Computed values

TASK run on R-niobium(V) oxide, (010) plane strained biaxially by -1% finished: directional harmonic mean hole mass ⟨1/mh*⟩⁻¹ = 1.961 mₑ
vdW-DF-C09 run on WTaMoNi5 (space group Cm) finished: calculated VBM–CBM gap = 0.00 eV